Relaxed structures from a DFT study of XeF2 adsorbed on hydroxylated monoclinic HfO2(001), with 7.6 bridging OH per nm²

They can include metastable forms and reference structures, such as a clean host or a free molecule. Learned potentials proposed many of the starting structures, and made any amorphous part.

A slab (F2H16Hf32O72Xe), relaxed in r2SCAN+rVV10 with the first 36 atoms held:
123
Lattice="10.179 0 0 0 10.3684 0 0 0 32" pbc="T T F"
H 3.292 1.962 5
H 8.381 1.962 5.001
H 3.289 7.146 5
H 8.379 7.145 5
O 3.831 1.323 5.473
O 8.92 1.323 5.473
O 3.829 6.508 5.472
O 8.919 6.507 5.472
H 0.565 0.193 5.641
H 5.654 0.192 5.641
H 0.564 5.377 5.64
H 5.653 5.374 5.643
O 4.339 3.885 5.775
O 9.429 3.885 5.775
O 4.34 9.069 5.774
O 9.429 9.069 5.774
O 1.188 0.791 6.1
O 6.277 0.791 6.099
O 1.187 5.975 6.099
O 6.276 5.973 6.1
Hf 2.993 4.966 6.691
Hf 8.083 4.966 6.691
Hf 2.994 10.15 6.691
Hf 8.083 10.15 6.691
Hf 5.069 2.405 6.925
Hf 10.159 2.406 6.925
Hf 5.069 7.59 6.924
Hf 10.158 7.59 6.924
O 1.733 3.438 7.218
O 6.823 3.437 7.218
O 1.733 8.621 7.218
O 6.823 8.621 7.218
O 3.591 1.225 8.029
O 8.681 1.225 8.029
O 3.591 6.409 8.028
O 8.681 6.409 8.028
O 4.037 3.887 8.312
O 9.122 3.887 8.316
O 4.035 9.072 8.309
O 9.123 9.072 8.31
O 0.814 1.646 8.837
O 5.904 1.644 8.834
O 0.812 6.831 8.836
O 5.905 6.827 8.836
Hf 2.464 2.771 9.201
Hf 7.549 2.774 9.206
Hf 2.463 7.954 9.199
Hf 7.553 7.956 9.203
Hf 4.698 0.217 9.653
Hf 9.786 0.218 9.655
Hf 4.707 5.399 9.658
Hf 9.789 5.402 9.655
O 1.305 4.268 9.933
O 1.296 9.444 9.942
O 6.385 9.442 9.945
O 6.393 4.259 9.957
O 3.13 1.326 10.595
O 8.216 1.33 10.599
O 3.133 6.51 10.596
O 8.217 6.511 10.602
O 3.629 3.836 10.875
O 8.715 3.842 10.889
O 3.618 9.023 10.87
O 8.709 9.022 10.871
O 0.351 0.894 11.537
O 5.453 0.904 11.53
O 0.361 6.08 11.533
O 5.452 6.082 11.544
Hf 2.053 4.941 11.811
Hf 7.158 4.954 11.841
Hf 2.051 10.133 11.812
Hf 7.147 10.134 11.816
Hf 4.301 2.401 12.269
Hf 9.374 2.404 12.277
Hf 4.275 7.58 12.264
Hf 9.371 7.577 12.272
O 0.892 3.463 12.585
O 5.969 3.5 12.629
O 0.857 8.691 12.622
O 5.933 8.699 12.62
O 2.728 1.276 13.164
O 7.8 1.285 13.176
O 2.696 6.459 13.166
O 7.799 6.476 13.185
O 3.184 3.943 13.435
O 3.163 9.129 13.431
O 8.252 9.138 13.424
O 8.281 3.968 13.477
O 10.099 1.744 14.27
O 5.008 1.757 14.276
O 4.957 6.959 14.265
O 10.073 6.956 14.252
Hf 1.691 2.733 14.516
Hf 1.667 7.942 14.53
Hf 6.741 7.946 14.527
Hf 6.779 2.767 14.55
Hf 3.757 0.204 14.782
Hf 8.839 0.2 14.785
Hf 3.744 5.387 14.78
Hf 8.827 5.439 14.876
O 0.519 4.387 15.217
O 5.564 4.402 15.322
O 0.492 9.582 15.337
O 5.574 9.588 15.353
H 1.142 5.084 15.527
O 2.402 1.268 15.713
O 7.501 1.282 15.723
H 6.186 5.074 15.698
O 2.349 6.434 15.707
O 7.323 6.433 15.69
H 1.118 10.206 15.763
H 6.202 10.202 15.787
O 2.923 3.83 16.005
O 8.021 3.834 16.033
O 2.932 9 15.983
O 8.03 8.986 15.968
H 8.54 3.136 16.441
H 3.501 3.178 16.409
H 3.509 8.365 16.414
H 8.559 8.349 16.456
F 9.664 6.213 16.926
Xe 0.727 5.309 18.331
F 1.851 4.486 19.719

A slab (F2H16Hf32O72Xe), relaxed in r2SCAN+rVV10 with the first 36 atoms held:
123
Lattice="10.179 0 0 0 10.3684 0 0 0 32" pbc="T T F"
H 3.292 1.962 5
H 8.381 1.962 5.001
H 3.289 7.146 5
H 8.379 7.145 5
O 3.831 1.323 5.473
O 8.92 1.323 5.473
O 3.829 6.508 5.472
O 8.919 6.507 5.472
H 0.565 0.193 5.641
H 5.654 0.192 5.641
H 0.564 5.377 5.64
H 5.653 5.374 5.643
O 4.339 3.885 5.775
O 9.429 3.885 5.775
O 4.34 9.069 5.774
O 9.429 9.069 5.774
O 1.188 0.791 6.1
O 6.277 0.791 6.099
O 1.187 5.975 6.099
O 6.276 5.973 6.1
Hf 2.993 4.966 6.691
Hf 8.083 4.966 6.691
Hf 2.994 10.15 6.691
Hf 8.083 10.15 6.691
Hf 5.069 2.405 6.925
Hf 10.159 2.406 6.925
Hf 5.069 7.59 6.924
Hf 10.158 7.59 6.924
O 1.733 3.438 7.218
O 6.823 3.437 7.218
O 1.733 8.621 7.218
O 6.823 8.621 7.218
O 3.591 1.225 8.029
O 8.681 1.225 8.029
O 3.591 6.409 8.028
O 8.681 6.409 8.028
O 4.032 3.886 8.316
O 9.127 3.888 8.311
O 4.033 9.071 8.312
O 9.124 9.071 8.31
O 0.814 1.645 8.834
O 5.904 1.645 8.836
O 0.816 6.827 8.836
O 5.902 6.83 8.835
Hf 2.459 2.774 9.206
Hf 7.554 2.771 9.2
Hf 2.464 7.956 9.203
Hf 7.552 7.955 9.2
Hf 4.698 0.219 9.655
Hf 9.787 0.217 9.653
Hf 4.699 5.402 9.654
Hf 9.795 5.399 9.658
O 6.393 4.265 9.934
O 1.297 9.443 9.944
O 6.387 9.446 9.94
O 1.302 4.259 9.958
O 3.127 1.331 10.598
O 8.221 1.328 10.595
O 3.128 6.511 10.603
O 8.223 6.511 10.596
O 3.622 3.846 10.89
O 8.719 3.836 10.873
O 3.62 9.023 10.877
O 8.709 9.024 10.873
O 0.366 0.903 11.529
O 5.442 0.898 11.535
O 0.362 6.083 11.543
O 5.452 6.08 11.528
Hf 7.145 4.941 11.812
Hf 2.065 4.954 11.841
Hf 2.057 10.133 11.815
Hf 7.139 10.129 11.815
Hf 4.284 2.406 12.275
Hf 9.386 2.4 12.269
Hf 4.29 7.574 12.272
Hf 9.361 7.579 12.267
O 0.882 3.494 12.631
O 5.966 3.482 12.593
O 0.853 8.696 12.619
O 5.948 8.686 12.613
O 2.708 1.28 13.173
O 7.813 1.273 13.162
O 2.709 6.477 13.189
O 7.783 6.457 13.165
O 8.269 3.939 13.427
O 3.176 9.122 13.444
O 8.252 9.124 13.436
O 3.19 3.965 13.484
O 10.099 1.749 14.278
O 4.999 1.757 14.254
O 4.989 6.946 14.252
O 10.055 6.962 14.252
Hf 6.777 2.747 14.514
Hf 1.648 7.944 14.517
Hf 6.756 7.942 14.548
Hf 1.679 2.773 14.555
Hf 3.76 0.208 14.762
Hf 8.828 0.207 14.787
Hf 8.818 5.4 14.782
Hf 3.742 5.439 14.869
O 5.579 4.346 15.256
O 0.464 4.403 15.312
O 5.593 9.612 15.297
O 0.474 9.6 15.355
H 1.092 5.096 15.645
H 1.111 10.303 15.619
O 2.401 1.265 15.724
O 7.479 1.285 15.713
O 2.199 6.406 15.686
O 7.503 6.496 15.723
H 6.212 10.236 15.733
H 6.135 4.889 15.843
O 7.992 3.844 15.988
O 2.952 8.98 15.955
O 8.011 9.036 16
O 2.901 3.839 16.051
H 3.496 3.173 16.409
H 8.536 3.199 16.445
H 8.539 8.367 16.441
H 2.559 9.227 16.796
F 4.534 6.071 16.92
Xe 3.24 6.42 18.498
F 2.138 6.756 20.101

A slab (F2H16Hf32O72Xe), relaxed in r2SCAN+rVV10 with the first 36 atoms held:
123
Lattice="10.179 0 0 0 10.3684 0 0 0 32" pbc="T T F"
H 3.292 1.962 5
H 8.381 1.962 5.001
H 3.289 7.146 5
H 8.379 7.145 5
O 3.831 1.323 5.473
O 8.92 1.323 5.473
O 3.829 6.508 5.472
O 8.919 6.507 5.472
H 0.565 0.193 5.641
H 5.654 0.192 5.641
H 0.564 5.377 5.64
H 5.653 5.374 5.643
O 4.339 3.885 5.775
O 9.429 3.885 5.775
O 4.34 9.069 5.774
O 9.429 9.069 5.774
O 1.188 0.791 6.1
O 6.277 0.791 6.099
O 1.187 5.975 6.099
O 6.276 5.973 6.1
Hf 2.993 4.966 6.691
Hf 8.083 4.966 6.691
Hf 2.994 10.15 6.691
Hf 8.083 10.15 6.691
Hf 5.069 2.405 6.925
Hf 10.159 2.406 6.925
Hf 5.069 7.59 6.924
Hf 10.158 7.59 6.924
O 1.733 3.438 7.218
O 6.823 3.437 7.218
O 1.733 8.621 7.218
O 6.823 8.621 7.218
O 3.591 1.225 8.029
O 8.681 1.225 8.029
O 3.591 6.409 8.028
O 8.681 6.409 8.028
O 4.034 3.887 8.31
O 9.123 3.887 8.31
O 4.037 9.072 8.311
O 9.121 9.071 8.315
O 0.812 1.647 8.836
O 5.905 1.643 8.836
O 0.813 6.83 8.837
O 5.903 6.829 8.834
Hf 2.463 2.771 9.2
Hf 7.553 2.772 9.203
Hf 2.464 7.955 9.2
Hf 7.549 7.958 9.206
Hf 4.706 0.215 9.659
Hf 9.788 0.218 9.655
Hf 4.698 5.401 9.653
Hf 9.786 5.402 9.655
O 1.296 4.26 9.942
O 6.385 4.258 9.945
O 1.304 9.452 9.933
O 6.393 9.444 9.957
O 3.133 1.326 10.596
O 8.217 1.327 10.602
O 3.129 6.511 10.595
O 8.216 6.514 10.599
O 3.618 3.839 10.87
O 8.709 3.838 10.871
O 3.629 9.02 10.874
O 8.715 9.027 10.889
O 0.361 0.896 11.533
O 5.452 0.898 11.544
O 0.351 6.079 11.537
O 5.453 6.089 11.529
Hf 2.051 4.949 11.812
Hf 7.147 4.95 11.816
Hf 2.053 10.125 11.811
Hf 7.158 10.138 11.841
Hf 4.276 2.396 12.265
Hf 9.371 2.393 12.271
Hf 4.3 7.585 12.268
Hf 9.374 7.588 12.277
O 0.857 3.507 12.621
O 5.933 3.515 12.62
O 0.891 8.648 12.585
O 5.969 8.684 12.629
O 2.696 1.274 13.166
O 7.8 1.292 13.185
O 2.727 6.46 13.164
O 7.8 6.47 13.176
O 3.163 3.945 13.431
O 8.252 3.953 13.424
O 3.184 9.127 13.434
O 8.281 9.152 13.477
O 4.957 1.776 14.264
O 10.073 1.772 14.254
O 5.008 6.941 14.276
O 10.099 6.929 14.27
Hf 1.667 2.757 14.529
Hf 6.741 2.762 14.527
Hf 1.691 7.918 14.517
Hf 6.779 7.952 14.55
Hf 3.745 0.203 14.779
Hf 3.756 5.388 14.782
Hf 8.839 5.385 14.785
Hf 8.826 0.254 14.876
O 0.518 9.571 15.219
O 0.492 4.398 15.337
O 5.564 9.586 15.323
O 5.574 4.404 15.352
H 1.141 10.268 15.53
O 7.323 1.25 15.69
O 2.351 1.251 15.707
O 2.403 6.453 15.713
O 7.502 6.467 15.723
H 6.186 10.258 15.7
H 1.118 5.021 15.764
H 6.202 5.018 15.787
O 2.932 3.816 15.983
O 8.029 3.803 15.968
O 2.923 9.015 16.005
O 8.019 9.019 16.033
H 3.509 3.18 16.414
H 8.537 8.321 16.442
H 3.5 8.362 16.41
H 8.56 3.165 16.453
F 9.659 1.024 16.93
Xe 0.722 0.119 18.334
F 1.847 9.665 19.721

A slab (F2H16Hf32O72Xe), relaxed in r2SCAN+rVV10 with the first 36 atoms held:
123
Lattice="10.179 0 0 0 10.3684 0 0 0 32" pbc="T T F"
H 3.292 1.962 5
H 8.381 1.962 5.001
H 3.289 7.146 5
H 8.379 7.145 5
O 3.831 1.323 5.473
O 8.92 1.323 5.473
O 3.829 6.508 5.472
O 8.919 6.507 5.472
H 0.565 0.193 5.641
H 5.654 0.192 5.641
H 0.564 5.377 5.64
H 5.653 5.374 5.643
O 4.339 3.885 5.775
O 9.429 3.885 5.775
O 4.34 9.069 5.774
O 9.429 9.069 5.774
O 1.188 0.791 6.1
O 6.277 0.791 6.099
O 1.187 5.975 6.099
O 6.276 5.973 6.1
Hf 2.993 4.966 6.691
Hf 8.083 4.966 6.691
Hf 2.994 10.15 6.691
Hf 8.083 10.15 6.691
Hf 5.069 2.405 6.925
Hf 10.159 2.406 6.925
Hf 5.069 7.59 6.924
Hf 10.158 7.59 6.924
O 1.733 3.438 7.218
O 6.823 3.437 7.218
O 1.733 8.621 7.218
O 6.823 8.621 7.218
O 3.591 1.225 8.029
O 8.681 1.225 8.029
O 3.591 6.409 8.028
O 8.681 6.409 8.028
O 4.032 3.888 8.316
O 9.127 3.888 8.31
O 4.033 9.071 8.312
O 9.125 9.071 8.309
O 0.814 1.645 8.834
O 5.902 1.647 8.838
O 0.816 6.827 8.837
O 5.9 6.833 8.839
Hf 2.459 2.775 9.206
Hf 7.554 2.772 9.2
Hf 2.464 7.955 9.204
Hf 7.554 7.954 9.199
Hf 4.697 0.218 9.654
Hf 9.788 0.217 9.652
Hf 4.699 5.402 9.657
Hf 9.796 5.398 9.659
O 6.395 4.271 9.93
O 1.3 9.444 9.943
O 6.389 9.447 9.936
O 1.302 4.26 9.957
O 3.127 1.331 10.597
O 8.22 1.326 10.593
O 3.127 6.511 10.606
O 8.223 6.51 10.598
O 3.623 3.845 10.886
O 8.719 3.834 10.87
O 3.62 9.019 10.88
O 8.71 9.022 10.869
O 0.365 0.901 11.528
O 5.439 0.891 11.534
O 0.362 6.081 11.546
O 5.446 6.075 11.541
Hf 7.144 4.942 11.81
Hf 2.068 4.955 11.844
Hf 2.056 10.13 11.815
Hf 7.14 10.13 11.808
Hf 4.283 2.405 12.27
Hf 9.388 2.4 12.265
Hf 4.283 7.574 12.28
Hf 9.367 7.579 12.266
O 0.881 3.494 12.626
O 5.977 3.466 12.573
O 0.855 8.693 12.616
O 5.952 8.678 12.608
O 2.704 1.281 13.17
O 7.814 1.272 13.156
O 2.711 6.476 13.195
O 7.78 6.461 13.169
O 8.272 3.944 13.425
O 3.177 9.123 13.447
O 8.257 9.129 13.429
O 3.189 3.972 13.479
O 4.999 1.753 14.242
O 10.093 1.751 14.273
O 4.979 6.967 14.293
O 10.047 6.965 14.26
Hf 6.777 2.739 14.5
Hf 1.679 2.773 14.548
Hf 1.652 7.937 14.529
Hf 6.764 7.944 14.524
Hf 3.753 0.217 14.76
Hf 8.83 0.209 14.782
Hf 8.813 5.398 14.787
Hf 3.731 5.435 14.894
O 5.585 4.338 15.208
O 0.457 4.406 15.309
O 5.596 9.62 15.297
O 0.469 9.6 15.358
H 1.106 10.307 15.614
O 2.383 1.261 15.717
O 7.471 1.274 15.705
H 1.082 5.076 15.685
O 2.217 6.429 15.698
O 7.485 6.495 15.728
H 6.22 10.269 15.696
H 6.128 4.866 15.817
O 2.889 3.822 16.021
O 7.984 3.839 15.985
O 2.949 9 15.959
O 8.008 9.026 15.999
H 8.584 8.359 16.381
H 3.426 3.193 16.508
H 8.524 3.197 16.453
H 2.523 9.224 16.79
F 4.593 5.869 17.005
Xe 5.137 7.622 17.955
F 5.625 9.286 18.881

A slab (F2H16Hf32O72Xe), relaxed in r2SCAN+rVV10 with the first 36 atoms held:
123
Lattice="10.179 0 0 0 10.3684 0 0 0 32" pbc="T T F"
H 3.292 1.962 5
H 8.381 1.962 5.001
H 3.289 7.146 5
H 8.379 7.145 5
O 3.831 1.323 5.473
O 8.92 1.323 5.473
O 3.829 6.508 5.472
O 8.919 6.507 5.472
H 0.565 0.193 5.641
H 5.654 0.192 5.641
H 0.564 5.377 5.64
H 5.653 5.374 5.643
O 4.339 3.885 5.775
O 9.429 3.885 5.775
O 4.34 9.069 5.774
O 9.429 9.069 5.774
O 1.188 0.791 6.1
O 6.277 0.791 6.099
O 1.187 5.975 6.099
O 6.276 5.973 6.1
Hf 2.993 4.966 6.691
Hf 8.083 4.966 6.691
Hf 2.994 10.15 6.691
Hf 8.083 10.15 6.691
Hf 5.069 2.405 6.925
Hf 10.159 2.406 6.925
Hf 5.069 7.59 6.924
Hf 10.158 7.59 6.924
O 1.733 3.438 7.218
O 6.823 3.437 7.218
O 1.733 8.621 7.218
O 6.823 8.621 7.218
O 3.591 1.225 8.029
O 8.681 1.225 8.029
O 3.591 6.409 8.028
O 8.681 6.409 8.028
O 4.037 3.889 8.312
O 9.125 3.88 8.301
O 4.031 9.072 8.32
O 9.126 9.074 8.307
O 0.811 1.649 8.847
O 5.904 1.639 8.837
O 0.818 6.835 8.825
O 5.904 6.828 8.833
Hf 2.466 2.773 9.2
Hf 7.551 2.771 9.202
Hf 2.46 7.959 9.21
Hf 7.552 7.96 9.195
Hf 9.803 5.389 9.632
Hf 4.692 0.219 9.661
Hf 9.793 0.213 9.663
Hf 4.696 5.409 9.66
O 1.323 4.274 9.923
O 6.38 4.259 9.944
O 1.303 9.444 9.954
O 6.378 9.441 9.951
O 3.132 1.335 10.599
O 8.219 1.333 10.617
O 3.12 6.52 10.624
O 8.226 6.504 10.573
O 3.629 3.84 10.881
O 8.715 3.845 10.852
O 3.627 9.03 10.909
O 8.702 9.025 10.852
O 5.465 0.918 11.535
O 0.376 6.067 11.488
O 5.439 6.095 11.532
O 0.349 0.871 11.561
Hf 2.07 4.966 11.821
Hf 7.154 4.99 11.795
Hf 7.134 10.116 11.815
Hf 2.055 10.104 11.86
Hf 9.397 7.558 12.226
Hf 4.259 2.382 12.256
Hf 9.386 2.409 12.255
Hf 4.272 7.589 12.327
O 0.902 3.474 12.559
O 5.93 3.537 12.642
O 0.895 8.643 12.618
O 5.961 8.682 12.63
O 7.801 6.491 13.13
O 2.77 1.232 13.162
O 7.753 1.286 13.227
O 2.707 6.43 13.267
O 3.2 3.924 13.439
O 8.263 3.982 13.382
O 8.315 9.13 13.408
O 3.184 9.091 13.513
O 10.102 6.88 14.103
O 10.012 1.839 14.228
O 5.061 6.884 14.248
O 5.052 1.747 14.322
Hf 6.746 2.841 14.444
Hf 6.836 7.877 14.535
Hf 1.598 2.901 14.574
Hf 8.895 0.206 14.704
Hf 1.548 7.976 14.662
Hf 3.735 0.22 14.803
Hf 3.835 5.332 14.762
Hf 8.979 5.33 14.785
O 0.608 9.863 14.979
O 0.499 4.38 15.214
O 5.655 4.457 15.296
O 5.601 9.504 15.291
H 1.211 0.185 15.391
H 6.31 5.131 15.635
O 2.358 1.34 15.699
O 7.526 6.398 15.691
O 7.323 1.147 15.848
F 2.641 6.517 15.826
O 8.04 3.692 15.882
H 6.151 10.021 15.896
O 3.013 3.901 16.02
O 8.168 9.016 15.984
O 2.916 9.063 16.009
H 8.863 8.408 16.302
F 0.532 7.753 16.397
H 3.497 3.216 16.488
H 8.482 3.221 16.591
O 8.459 1.189 16.784
H 2.546 9.149 16.891
H 8.277 0.368 17.284
Xe 0.112 5.106 18.641

A slab (H16Hf32O72), relaxed in r2SCAN+rVV10 with the first 36 atoms held:
120
Lattice="10.179 0 0 0 10.3684 0 0 0 28" pbc="T T F"
H 3.292 1.962 5
H 8.381 1.962 5.001
H 3.289 7.146 5
H 8.379 7.145 5
O 3.831 1.323 5.473
O 8.92 1.323 5.473
O 3.829 6.508 5.472
O 8.919 6.507 5.472
H 0.565 0.193 5.641
H 5.654 0.192 5.641
H 0.564 5.377 5.64
H 5.653 5.374 5.643
O 4.339 3.885 5.775
O 9.429 3.885 5.775
O 4.34 9.069 5.774
O 9.429 9.069 5.774
O 1.188 0.791 6.1
O 6.277 0.791 6.099
O 1.187 5.975 6.099
O 6.276 5.973 6.1
Hf 2.993 4.966 6.691
Hf 8.083 4.966 6.691
Hf 2.994 10.15 6.691
Hf 8.083 10.15 6.691
Hf 5.069 2.405 6.925
Hf 10.159 2.406 6.925
Hf 5.069 7.59 6.924
Hf 10.158 7.59 6.924
O 1.733 3.438 7.218
O 6.823 3.437 7.218
O 1.733 8.621 7.218
O 6.823 8.621 7.218
O 3.591 1.225 8.029
O 8.681 1.225 8.029
O 3.591 6.409 8.028
O 8.681 6.409 8.028
O 4.031 3.885 8.327
O 9.123 3.888 8.315
O 4.04 9.069 8.305
O 9.119 9.064 8.315
O 0.818 1.645 8.831
O 5.915 1.639 8.814
O 0.815 6.826 8.83
O 5.908 6.816 8.832
Hf 2.458 2.774 9.211
Hf 7.547 2.781 9.2
Hf 2.465 7.952 9.189
Hf 7.544 7.96 9.212
Hf 4.717 0.223 9.649
Hf 9.794 0.21 9.642
Hf 4.697 5.402 9.665
Hf 9.789 5.406 9.659
O 1.305 4.275 9.942
O 1.3 9.433 9.934
O 6.365 4.239 9.981
O 6.393 9.439 9.962
O 3.136 1.329 10.598
O 8.223 1.324 10.585
O 3.137 6.525 10.594
O 8.218 6.52 10.615
O 8.688 3.848 10.874
O 3.608 3.857 10.929
O 3.634 9.038 10.857
O 8.722 9.03 10.899
O 0.363 0.882 11.502
O 5.48 0.937 11.496
O 0.362 6.091 11.533
O 5.477 6.124 11.521
Hf 2.038 4.944 11.84
Hf 7.151 4.962 11.844
Hf 2.05 10.121 11.808
Hf 7.177 10.164 11.863
Hf 9.329 2.351 12.235
Hf 4.298 7.616 12.227
Hf 4.28 2.363 12.287
Hf 9.363 7.589 12.289
O 0.838 3.498 12.571
O 0.905 8.626 12.62
O 5.982 8.703 12.638
O 5.873 3.612 12.699
O 2.678 1.235 13.159
O 7.762 1.317 13.164
O 2.79 6.448 13.158
O 7.84 6.467 13.222
O 8.276 3.938 13.444
O 3.202 9.116 13.417
O 8.306 9.144 13.492
O 3.139 3.881 13.575
O 5.009 1.648 14.149
O 10.063 1.685 14.12
O 5.079 6.916 14.227
O 0.005 6.836 14.274
Hf 1.526 2.72 14.496
Hf 1.727 7.903 14.455
Hf 6.825 7.98 14.486
Hf 6.677 2.792 14.595
Hf 4.033 5.314 14.686
Hf 3.704 0.252 14.806
Hf 9.046 5.213 14.808
Hf 8.854 0.292 15.027
O 0.613 9.517 15.137
O 0.609 4.307 15.336
O 5.534 9.546 15.308
O 5.449 4.225 15.429
H 6.159 10.266 15.604
O 7.22 1.221 15.697
O 2.594 1.586 15.731
H 1.751 5.507 15.815
O 2.503 6.166 15.775
O 7.479 6.318 15.777
O 8.063 8.865 15.934
O 8.108 3.758 16.015
H 6.833 5.637 16.042
O 2.92 8.912 15.959
H 0.91 9.868 15.993
H 8.641 3.089 16.462
H 3.531 8.403 16.496
O 9.707 0.831 16.779
H 8.012 8.683 16.873
H 9.156 1.018 17.541
